Simulation summary

compound & space group & method & remark & result \\
\hline
V$_4$BC$_2$ & No. 63 & DFT (r2SCAN) & - & ε$_1$ at 633 nm -0.07; imaginary part of the dielectric constant at a wavelength of 633 nm 22 \\
NaV(SO$_4$)$_2$ & No. 148 & r2SCAN+U & - & μ_V 1.58 μB \\
LaRhPt$_4$ & No. 65 & DFT (r2SCAN) & - & unscreened intraband plasma energy 4.45 eV; smallest eigenvalue of the unscreened plasma frequency tensor 3.83 eV; localized surface plasmon resonance quality factor −ε$_1$/ε$_2$ at 633 nm 0.35; α$_s$ (opaque sample) 34 %; T$_{lum}$ (film thickness 10 nm) 20 %; width of the hyperbolic region 0.00 eV \\
Cs$_2$TaI$_4$Br$_2$ & No. 12 & r2SCAN+rVV10 & - & volume per atom 40 Å³ per atom \\
RbNaInF$_5$ & No. 15 & r2SCAN shifted to the HSE06 gap & - & long-wavelength index of refraction 1.39; ion-clamped dielectric constant 1.93; real refractive index (589 nm) 1.40; optical birefringence (λ → ∞) 0.010; birefringence at a wavelength of 589 nm 0.010; Abbe value 84 \\
Ti$_2$IrCu & No. 63 & DFT (r2SCAN) & - & V$_{zz}$ at the Ti nucleus -1.62 ×10²¹ V/m²; asymmetry parameter of the electric field gradient at Ti 0.78; modulus of the titanium nuclear quadrupole coupling e²Qq/h 9.65 MHz; highest Ti NQR frequency 1.93 MHz; V$_{zz}$ at the Cu nucleus 1.43 ×10²¹ V/m²; asymmetry parameter of the electric field gradient at Cu 0.22 \\
orthorhombic CsCu$_5$S$_3$ & - & DFT (r2SCAN) & - & shortest Cu–S distance 2.19 angstrom; shortest Cs–S distance 3.59 angstrom \\
C$_{18}$H$_{15}$F$_3$O$_2$S$_2$ & No. 2 & r2SCAN+rVV10 & - & enthalpy of formation -0.3 eV/atom \\
TlCu2PdBr8 & P2/m & r2SCAN+rVV10 & - & enthalpy of formation -0.4 eV/atom \\
NiP3O9 & P-1 & hybrid DFT (HSE06) & - & theoretical E$_{gap}$ 1.6 eV \\
GaCr3Se5 & C2/m & DFT (r2SCAN) & - & average Bader volume of Ga 27.6 Å³; average Bader volume of Cr 10.7 Å³; average Bader volume of Se 27.7 Å³ \\
Li$_2$Ba$_3$UO$_6$ & No. 12 & r2SCAN+U & - & enthalpy of formation -2.8 eV/atom \\
RbTlCu$_2$I$_4$ & No. 23 & hybrid DFT (HSE06) & - & theoretical E$_{gap}$ 3.7 eV \\
ScZr$_5$Al$_6$ & No. 71 & DFT (r2SCAN) & - & ε$_2$^inter(3 eV) 14; ε$_2$^inter(5 eV) 9.8 \\
Ba2 Sc1 Se6 Ta1 & R$\bar{3}$m & r2SCAN+rVV10 & - & onset of interband transitions 0.32 eV; α$_s$ (opaque sample) 66 %; T$_{lum}$ (film thickness 10 nm) 49 %; width of the hyperbolic region 0.00 eV; average interband ε₂ between 800 and 2500 nm 6.6 \\
Ta$_2$Fe$_3$Pt & No. 194 & DFT (r2SCAN) & - & Ta 5d PDOS at E$_F$ (states/eV/Ta atom) 1.26; Fe 3d PDOS at E$_F$ (states/eV/Fe atom) 0.75; Pt 5d PDOS at E$_F$ (states/eV/Pt atom) 0.46 \\
KCd$_2$AcF$_8$ & No. 119 & r2SCAN shifted to the HSE06 gap & - & energy at which direct absorption first reaches 1 per micrometre 6.83 eV; theoretical onset–gap separation (E$_{onset}$ − E$_{gap}$) 0.47 eV; energy at which direct absorption first reaches 10 per micrometre 7.36 eV; direct absorption coefficient at 589 nm 0.00 per μm; ideal solar cell efficiency for a 0.5 μm thick absorber with direct absorption only 0.0 % \\
TbYAg2Se4 & Cmm2 & r2SCAN shifted to the HSE06 gap & - & refractive index along the a axis at 589 nm 3.07; refractive index along the b axis at 589 nm 3.07; RI at 589 nm (along c) 3.03 \\
Ca$_2$ZnGe$_3$ & No. 194 & DFT (r2SCAN) & - & Bader partial charge averaged over Ca sites 1.40 e; Bader partial charge averaged over Zn sites -0.13 e; Bader partial charge averaged over Ge sites -0.89 e \\
C10H14Cl6S2Sb2 & P21/c & r2SCAN+rVV10 & - & ΔE$_{hull}$ 60 meV per atom; cohesive energy (E$_{coh}$) 4.14 eV/atom; crystal density 2.28 g/cm3; energy of formation including the spin-orbit interaction -0.330 eV/atom \\
manganese(III) arsenate & No. 62 & r2SCAN+U & - & VB1–VB2 splitting in the spin channel of the VBM 0.00 eV \\
CaMnO2 & P21/m & r2SCAN+U & - & electron effective mass m* 0.40 m_e \\
LiHoSe$_2$ & No. 166 & hybrid DFT (HSE06) & 4f levels left out & theoretical E$_{gap}$ 2.4 eV \\
RuPt$_2$Al$_3$ & No. 123 & DFT (r2SCAN) & - & enthalpy of formation -1.0 eV/atom \\